Calculated properties

| Compound | System | Theory | Remark | Reactive adsorption energy E_ads vs. gas-phase adsorbate (more negative = stronger binding) [eV] |
|---|---|---|---|---|
| adsorbed CF2 on Si(111):CH3 with every surface Si site bearing one CH3 | coverage 0.87 per nm², reacted: C2H3F2 (with CH3 from the surface, on Si) | r²SCAN+rVV10 | not checked against measurements; other products may be lower | -2.24 |
| HCOOH/a-HfO2 with 6.7 surface OH groups per nm² | coverage 0.84 per nm², reacted: split into CHO2 (on Hf) and H (on O), 1 O-H bond opened | HSE06-D3//r²SCAN+rVV10 | not checked against measurements; one small patch, and a learned potential made the glass; other products may be lower | -1.29 |
| N,N'-dimethylacetamidine adsorbed on α-cristobalite SiO2(101) with 4.9 single silanols per nm² | coverage 0.61 per nm², reacted: C4H11N2 (with H from the surface, unbound) | r²SCAN+rVV10 | this method missed its lab check; other products may be lower | -1.35 |